DFT results

Task: estimate the GGA-PBE result for VW2NbS8 in Pmm2.
Answer: density of states within about 0.4 eV of the Fermi level 0.295 states/eV per atom and spin polarisation near the Fermi level -15.24 %

Q: What does LDA give for BAl3As4 in Amm2 (+3% biaxial strain in the (100) plane) (remark: doubtful: the gap is so narrow that the bands may be crossed or inverted)?
A: The calculated band gap is 0.11 eV.

Q: What does r²SCAN give for trigonal Al3 La2 O9 Y1 in P3̄m1 (+1.6% uniaxial strain along [11-20])?
A: The hole mass (harmonic mean over directions) is 0.877 m_e, the energy relative to the unstrained cell is 3.036 meV/atom and the uniaxial stress, positive in tension is 5.681 GPa.

Q: What does GGA-PBEsol give for TiCrC2 in R-3m (+1% biaxial strain in the (0001) plane)?
A: The strain normal to the (0001) plane is -0.624 %.

Task: estimate the GGA-PBEsol result for GaTaC2 in P63mc.
Answer: hole mass (harmonic mean over directions) 0.975 m_e

Q: What does GGA-PBE give for beta-Cu₂P₂O₇ in C2/m (at 3 GPa)?
A: The magnetic moment is 0.00 μB/atom.

Q: What does GGA-PBE give for cubic perovskite PbTiO₃ (started as Pm-3m)?
A: The shear modulus (Hill average) is 90.98 GPa, the Young's modulus (Hill average) is 232.1 GPa, the energy relative to the P4mm structure is 41.11 meV/atom, the Poisson's ratio (Hill average) is 0.276 and the longitudinal speed of sound in a polycrystal is 6.041 km/s.
In experiments on PbTiO3 (P4mm), the Young's modulus is 81 GPa (298 K). In experiments on PbTiO3 (perovskite, P4mm), the Poisson's ratio is 0.2 (ceramic, approximate).

Q: What does LDA give for tetragonal N1 O2 Sb1 Sr1 in I4/mcm (remark: doubtful)?
A: The density of states within about 0.4 eV of the Fermi level is 0.149 states/eV per atom.

Task: estimate the GGA-PBEsol result for tetragonal ordered Ta₀.₆Nb₀.₄Ru in P4/mmm (-3% biaxial strain in the (110) plane).
Answer: lattice constant a 3.038 Å, lattice constant c 16.45 Å, density 13.53 g/cm³, mean distance to the nearest neighbour 2.625 Å, shortest distance from Ru to its first shell of neighbours 2.598 Å and longest distance from Ru to its first shell of neighbours 3.169 Å

Task: estimate the r²SCAN result for monoclinic ordered Sc₀.₈In₀.₂N in C2/m.
Answer: calculated smallest direct gap 1.672 eV

Q: What does GGA-PBEsol give for Zn5STe4 in R3m (+1.2% biaxial strain in the (0001) plane)?
A: The calculated band gap is 0.53 eV.

Q: What does GGA-PBE give for KLiTa2O6 in R3?
A: The lattice constant a is 5.631 Å, the lattice constant c is 14.09 Å, the density is 6.490 g/cm³ and the mean distance to the nearest neighbour is 2.024 Å.